At the ωB97M-V/SMD//B3LYP-D4 level, HF2⁻-mediated ring-opening rupture of the Si-Si bond SiH(OH)-SiH2 in SiH(OH)(SiH2)5 in aqueous solution, a cluster model of a-Si (3 further explicit waters, etchant at 1 mol/L, associative path) (remark: this method missed its lab check; the change with temperature is unreliable) shows a ΔG‡(80 °C, largest rise from reactants or any earlier minimum) of 62.0 kJ mol⁻¹ and a log₁₀(k_TST/s⁻¹) per bond (80 °C, [etchant] = 1 M) of 3.7.
At the r2SCAN molecular dynamics level, the recoil ejection of Si from the surface of bare NiSi(010), in the setting Pnma, whose b is the shortest axis (kick 25° from the outward normal at a random open azimuth to the Si atom, which has 4 Si-Ni and 1 Si-Si bonds to the surface and lies 0.01 Å below the highest atom, 1.13 nm² cell at 0 K, one trajectory after a recoil of 9.137 eV) shows a Si restoring force (t = 8.03 fs) of 1.33 eV/Å, a Si restoring force (t = 15.21 fs) of 1.85 eV/Å, a Si restoring force (t = 22.84 fs) of 2.44 eV/Å, a Si restoring force (t = 31.05 fs) of 2.73 eV/Å, a Si restoring force (t = 41.58 fs) of 2.17 eV/Å and a Si restoring force (t = 54.81 fs) of 1.57 eV/Å.
At the r2SCAN level, Pb replacing Zn in ZnO (in its lowest form at each charge) (remark: not checked against measurements) shows a relaxation volume of the defect with charge 0 of 13.8 Å^3, a biaxial strain coefficient of the formation energy, (001) plane, tensile strain positive, charge state q = 0 of -115 meV/% and a dE_f/dε (uniaxial stress ∥ [100], tensile ε > 0, q = 0) of -30 meV/%.
According to rev-vdW-DF2, CH3CH(CH3)NCHCH3 adsorbed on the (100) facet of NiAl with Al as the terminating layer (remark: this method missed its lab check on binding energies) has a harmonic ΔG_ads at 200 °C, 10 Pa of -0.99 eV, a harmonic ΔG_ads at 300 °C, 10 Pa of -0.70 eV and a harmonic ΔG_ads at 400 °C, 10 Pa of -0.41 eV.
At the r2SCAN level, P on N's site next to interstitial Be in wurtzite GaN in P63mc (charge +2, Cs symmetry, atom: the defect's Be, with 3 N and 6 Ga as neighbours) shows an on-site force constant along the stiffest axis (all other atoms fixed) of 16.0 eV/Å², an on-site force constant along the intermediate principal axis (all other atoms fixed) of 15.3 eV/Å² and a smallest eigenvalue of the on-site force-constant matrix with all other atoms held fixed of 6.69 eV/Å².
At the HSE06 level, a complex of Mo replacing In and Si replacing In in bixbyite In2O3 in No. 206 (charge +2, spin 1, on the In site with 6 O at a mean 2.19 Å and the In site with 6 O at a mean 2.19 Å, about C1 symmetry, nucleus: O with 1 Mo at 1.92 Å and 2 In at 2.14 to 2.17 Å, 1.92 Å from the atom with the most spin) shows a ¹⁷O A-tensor eigenvalue of smallest magnitude of 3.19 MHz, a principal component of A(¹⁷O) with the second-largest magnitude of 6.90 MHz, a largest-magnitude principal value of the ¹⁷O hyperfine tensor of -9.98 MHz and a core-polarisation term of the isotropic ¹⁷O HFCC of 2.18 MHz.
At the ωB97M-V//ωB97X-D3(BJ) level, the gas-phase dissociation Zr(SiMe3)(OMe)3⁺ → Zr(SiMe3)(OMe)2⁺ (rearranged) + OCH3 (remark: not checked against measurements) shows an energy of dissociation at 0 K of 3.59 eV.
At the r2SCAN with HSE06 band edges level, Pt replacing Al in ordered In0.25Al0.75P in No. 215 (an ordered alloy) (remark: such peaks were too low in GaN) shows a peak photon energy emitted if hole capture by the -1 charge state is radiative of 1.18 eV.
At the LC-ωPBE-D3(BJ)/SMD//B3LYP-D4 level, the aqueous reaction in which water splits the Si-O bond of the Hf-silicate cluster SiF3-OHf(OH)3 (3 further explicit waters, in pure water, associative path) (remark: this method missed its lab check; the metal has fewer neighbors than in many solids, so may react far more easily than its film; the metal may hold too few waters; forms with a further bridge, which can be much lower, were left out) shows a ΔG‡(25 °C, largest rise from reactants or any earlier minimum) of 47.3 kJ mol⁻¹ and a lg(k/s⁻¹) per bond from Eyring theory in pure H2O at 25 °C of 4.5.
According to harmonic transition-state theory on r2SCAN+rVV10//rev-vdW-DF2, H2O2(a) → OOH(a) + H(a) on the Pt(111) facet (remark: the same calculation in rev-vdW-DF2 missed its lab check on barriers) has a log10 of the forward rate constant in s⁻¹ at 200 °C of 7.7, a log10 of the forward rate constant in s⁻¹ at 300 °C of 8.4, a log10 of the forward rate constant in s⁻¹ at 400 °C of 8.9, a log10 kb (s⁻¹ per site, unit coverages) at 300 °C of 8.3 and a base-10 logarithm of the reactive sticking coefficient at 300 °C of -1.6.
At the HSE06 ΔSCF level, a Ge atom (bonded to 1 Si at 2.40 Å and 2 Ge at 2.45 to 2.60 Å; 2.1 Å from the defect's centre; 4.9 Å into the Si0.5Ge0.5 from the interface) at a Ge vacancy (charge 0; 3.5 Å into the Si0.5Ge0.5 from the interface) in a stack of pseudomorphic Si0.5Ge0.5/Si(001) (remark: atoms' shifts narrowly missed their lab check; one small model of the interface) shows a Ge 2p binding energy shift with respect to the same atom without the defect of -0.08 eV.
According to r2SCAN+rVV10, ZrO2 in the polar orthorhombic phase (space group Pca2_1, No. 29) with uncompensated V_O on 3.12% of O sites ((111) film at 0% biaxial strain, Zr32O62 cell, uniform polarization reversal with the polar and spacer layers swapping roles) (remark: this method missed its lab check; real films switch at far lower fields) has a forward intrinsic coercive field (maximum-slope estimate from the switching path) of 11.3 MV/cm and a homogeneous-switching coercive field from the path's steepest slope, backward of 7.6 MV/cm.
At the LDA level, polar orthorhombic ZrO2 with Ti substituting for 12.5% of the cations ((111) film at +2% biaxial strain, one quasi-random Zr28Ti4O64 cell, uniform polarization reversal through the tetragonal structure) (remark: not checked against measurements; the polar phase is strongly distorted) shows a ferroelectric switching barrier of 28.9 meV per formula unit, an E_reversed − E_initial (dopants fixed in place) of 7.8 meV per formula unit and a spontaneous polarisation along c, taken as half the switched charge of 48.3 μC/cm².
At the PBEsol ΔSCF on r2SCAN+rVV10 geometries level, a surface Al atom (bonded to 3 N, and to F of the adsorbate; 0.1 Å above the adsorbate-free surface's top heavy atom) beside reacted hexafluoroacetylacetone (enol) (split into C5H2F5O2 (on Al and N) and F (on Al)) on clean AlN(10-10) (coverage 1.08 per nm²) (remark: its lab check passed, but had no case like this; other products may be lower) shows an Al 2p3/2 core-level shift with respect to the substrate line of -0.07 eV.
At the PBEsol on HSE06 geometries level, a complex of Si replacing Hf and H in an interstitial position in HfO2 in No. 29 (charge 0, spin 1/2, about C1 symmetry, nucleus: Hf with 7 O at 2.09 to 2.28 Å, 3.29 Å from the atom with the most spin) (remark: this charge is never the stable one; the electron may be partly the host's own) shows a net spin within the atom's Voronoi cell of 0.005 electrons.
At the HSE06-D3(BJ)//r2SCAN+rVV10 level, the reaction O-H* + ZrCl4 → O-ZrCl3* + HCl (first ligand exchange) on hydroxylated α-Al2O3(0001), with 5.1 terminal OH and 5.1 bridging OH per nm² (1.37 nm² cell) (remark: r2SCAN+rVV10 missed its lab check on barriers) shows an ETS relative to the separated reactants of -0.89 eV and a reverse energy barrier from the product state before desorption of 0.21 eV.
At the r2SCAN level, an O atom (bonded to 1 In and 3 Ga; 3.80 Å from the defect) at an O vacancy holding two H (charge 0; as two H on metals; the missing O was bonded to 2 Ga; nearest metals Ga at 1.7 Å, Ga at 1.9 Å, Ga at 2.6 Å, In at 3.4 Å and In at 3.5 Å) in amorphous InGaO_x (In/Ga = 1/2) (remark: not checked against measurements; a learned potential made the glass; includes a lasting rearrangement of the glass; with the core hole its sign may differ) shows an O 1s BE shift (initial state only) vs. mean O BE of the defect-free film of 0.19 eV and an O 1s BE shift (initial state only, same atom, defective minus pristine) of 0.02 eV.
According to r2SCAN+rVV10, zinc-blende AlN doped with 18.8% Be on the cation sublattice and compensated by 6.25% vacancies on the N sublattice (stress-free, one quasi-random Al39Be9N45 cell) (remark: not checked against measurements) has an energy difference from the wurtzite phase, E − E_wurtzite of 104.1 meV per formula unit.
At the r2SCAN+rVV10 level, a C atom (in C8H24HfN4; bonded to 3 H and N; C-N 1.48 Å; one of 2 alike) of reacted Hf(NMe2)4 (turned into C8H24ClHfN4 (with Cl from the slab, on Ge)) on Cl-terminated Ge(100)-(2×1) (one Cl per dimer atom) (coverage 0.78 per nm²) (remark: other products may be lower) shows a minimum bond distance r_min(C–H) of 1.09 Å, a longest C–H bond length of 1.10 Å and a vertical distance above the highest heavy atom of the adsorbate-free surface of -0.2 Å.
At the PBE0-D3(BJ)//ωB97X-D3(BJ) level, the pre-reactive complex for gas-phase ligand exchange between TaH3(CH3O)2 and BH3 to form TaH4(CH3O) and BH2OCH3 (singlet) (remark: not checked against measurements) shows an enthalpy relative to the separated reactants at 298 K of -184.7 kJ mol⁻¹.
At the HSE06 on r2SCAN geometries level, the O atom (of those within 4 Å) whose 1s level changes most at an O vacancy (charge +2) in amorphous phase of In-Ga-Zn-O with 5:1:3 cation stoichiometry (remark: such values missed their lab check; a learned potential made the glass; some sites aren't minima in HSE06; some sites include a lasting rearrangement of the glass) shows a mean magnitude of the ¹⁷O quadrupolar coupling constant C_Q over 27 sites of 3.40 MHz, a smallest magnitude of C_Q = e²qQ/h for ¹⁷O among 27 sites of 1.56 MHz, a largest absolute ¹⁷O quadrupole coupling constant C_Q among 27 sites of 6.32 MHz, a 1σ spread in the magnitude of C_Q(¹⁷O) across 27 sites of 1.48 MHz, an unsigned ¹⁷O QCC (C_Q), avg. of the 6 O(2 In, 2 Zn) sites of 2.66 MHz and an unsigned ¹⁷O QCC (C_Q), avg. of the 5 O(3 In, 1 Zn) sites of 2.11 MHz.
According to LDA on r2SCAN+rVV10 geometries, an unsupported (110) nanosheet comprising 6 cationic layers of t-ZrO2 (P42/nmc) (indexed on a 3.6 × 3.6 × 5.2 Å cell, with 2 × (O replaced by NH) on each face per 26 Å² cell) (remark: not checked against measurements; the bare film is only metastable; it may have no barrier to the lower form; only metastable) has a substitution energy relative to the clean slab, per O replaced by NH, with NH3 as reactant and H2O as by-product (negative if exothermic) of 0.766 eV.
At the DD-PBE0 on HSE06 geometries level, the Bi–vacancy pair (E center) in Si (charge 0, spin 1/2, about Cs symmetry, nucleus: Si with 3 Si at 2.34 to 2.35 Å and 1 Bi at 2.71 Å, 4.52 Å from the atom with the most spin, mean of 2 alike) (remark: the ground state is unsure; may be spin-contaminated) shows a net spin within the atom's Voronoi cell of 0.075 electrons.
At the spin-polarized r2SCAN+rVV10 on geometries relaxed without spin level, a polar Pca2_1 ZrO2(001) slab between two CoAl(110) electrodes held at the same potential (8 cation planes thick, CsCl-type CoAl strained to fit the film, abrupt single-domain model, polarization counted from cubic fluorite, polarized from bottom to top, with one O moved from the film's outermost layer into the electrode at the bottom interface, one per 80 Å², neutral cell) (remark: the same calculation in r2SCAN+rVV10 missed its lab check; the electrode is strained by up to 6.5%; an energy is sensitive to spin) shows a total-energy change for uptake of that oxygen atom by the electrode of 2.79 eV.